## triclinic Bi3Sb3S4Te5 [P1, no. 1]
BEEF-vdW results
conduction-band effective mass: 0.20 m₀